CH3C(C)CH2(a) → CH3C(C)CH(a) + H(a) on the Ir(111) facet; harmonic transition-state theory on RPBE//rev-vdW-DF2; base-10 logarithm of the forward reaction rate constant in s⁻¹ at 200 °C 6.5; base-10 logarithm of the forward reaction rate constant in s⁻¹ at 300 °C 7.7; base-10 logarithm of the forward reaction rate constant in s⁻¹ at 400 °C 8.5; log10(k_rev/s⁻¹) at 300 °C, per site at unit coverages 7.4
*CCH2CH2CCCHCHC + *O → *CCHCH2CCCHCHC + *OH on Ru(0001); harmonic transition-state theory on r2SCAN+rVV10//rev-vdW-DF2 (remark: the same calculation in rev-vdW-DF2 missed its lab check on barriers); 200 °C forward rate constant per site at unit coverages, log10(k/s⁻¹) -4.0; 300 °C forward rate constant per site at unit coverages, log10(k/s⁻¹) -0.9; 400 °C forward rate constant per site at unit coverages, log10(k/s⁻¹) 1.2; log10(k_rev/s⁻¹) at 300 °C, per site at unit coverages 3.8
MoI* + * → Mo* + I* on Si-terminated tetragonal MoSi2(112), with * a surface site; harmonic transition-state theory on r2SCAN+rVV10//rev-vdW-DF2 (remark: the same calculation in rev-vdW-DF2 missed its lab check on barriers); base-10 logarithm of the forward reaction rate constant in s⁻¹ at 200 °C 3.3; base-10 logarithm of the forward reaction rate constant in s⁻¹ at 300 °C 4.9; base-10 logarithm of the forward reaction rate constant in s⁻¹ at 400 °C 6.0; log10(k_rev/s⁻¹) at 300 °C, per site at unit coverages 11.5
CH2C(CH)CH2(ads) → CH2CCH2(ads) + CH(ads) on mixed-terminated (Al/Rh) RhAl(110); harmonic transition-state theory on RPBE//rev-vdW-DF2 (remark: the saddle has no imaginary mode on a rigid slab); base-10 logarithm of the forward reaction rate constant in s⁻¹ at 200 °C 5.5; base-10 logarithm of the forward reaction rate constant in s⁻¹ at 300 °C 6.9; base-10 logarithm of the forward reaction rate constant in s⁻¹ at 400 °C 7.9; log10(k_rev/s⁻¹) at 300 °C, per site at unit coverages 9.9
the reaction AlH3(N(CH3)3)* → AlH2(N(CH3)3)* + H* on Al/Ni-terminated NiAl(110); harmonic transition-state theory on rev-vdW-DF2 (remark: this method missed its lab check on barriers); base-10 logarithm of the forward reaction rate constant in s⁻¹ at 200 °C 12.4; base-10 logarithm of the forward reaction rate constant in s⁻¹ at 300 °C 12.6; base-10 logarithm of the forward reaction rate constant in s⁻¹ at 400 °C 12.7; log10(k_rev/s⁻¹) at 300 °C, per site at unit coverages 11.4; log10 γ at 300 °C, γ = reaction probability per gas-surface collision 0.0
reaction Ta((CH3)3CNH)(NH2)* → Ta((CH3)3CNH)(NH)* + H* on N-terminated ε-TaN(10-11); harmonic transition-state theory on r2SCAN+rVV10//rev-vdW-DF2 (remark: the same calculation in rev-vdW-DF2 missed its lab check on barriers); base-10 logarithm of the forward reaction rate constant in s⁻¹ at 200 °C 5.0; base-10 logarithm of the forward reaction rate constant in s⁻¹ at 300 °C 6.6; base-10 logarithm of the forward reaction rate constant in s⁻¹ at 400 °C 7.7; log10(k_rev/s⁻¹) at 300 °C, per site at unit coverages -3.7
reaction Ti(N(CH3)2)4* → Ti(CH3NCH2)(N(CH3)2)3* + H* on Si-terminated TiSi(210) (axes b < c < a); harmonic transition-state theory on rev-vdW-DF2 (remark: this method missed its lab check on barriers); base-10 logarithm of the forward reaction rate constant in s⁻¹ at 200 °C 7.0; base-10 logarithm of the forward reaction rate constant in s⁻¹ at 300 °C 8.0; base-10 logarithm of the forward reaction rate constant in s⁻¹ at 400 °C 8.7; log10(k_rev/s⁻¹) at 300 °C, per site at unit coverages 8.5; log10 γ at 300 °C, γ = reaction probability per gas-surface collision 0.0
Al–C2H5 bond cleavage in Al(Me-amd)(C2H5)* to give Al(Me-amd)* and C2H5* on the Al/Co-terminated (110) surface of CoAl, Me-amd: N,N'-dimethylacetamidinate; harmonic transition-state theory on rev-vdW-DF2 (remark: this method missed its lab check on barriers); base-10 logarithm of the forward reaction rate constant in s⁻¹ at 200 °C 11.0; base-10 logarithm of the forward reaction rate constant in s⁻¹ at 300 °C 11.4; base-10 logarithm of the forward reaction rate constant in s⁻¹ at 400 °C 11.8; log10(k_rev/s⁻¹) at 300 °C, per site at unit coverages 8.1